GGA-PBEsol run on CrTi3Zr2N6 in Amm2, neutral N vacancy (VN) (site 5 of 6), 24-atom cell finished: electronic density of states near the Fermi level (within about 0.4 eV) = 0.431 states/eV per atom, electron spin polarization in an energy window around E_F = 2.31 %, total magnetic moment per cell = 4.924 Bohr magnetons, highest spin magnetic moment among all atomic sites = 2.400 Bohr magnetons
PET-OMat-S (machine-learned potential) run on ZnRbP in P6_3/mmc (remark: without LO-TO splitting) finished: ω_max(Γ) = 296 cm-1